{"formula": "2×2-reconstructed InP(001) covered with adsorbed hydrogen", "case": "reaction GaCl(g) → GaCl* (adsorption of a growth species), one H on each dimer, 1.39 nm² cell", "xc": "r²SCAN+rVV10", "shortest bond from the adsorbed Ga to the surface's P [Å]": 2.66, "Hirshfeld charge of the adsorbed Ga atom [e]": 0.17, "Hirshfeld charge of the adsorbed Cl atom [e]": -0.25}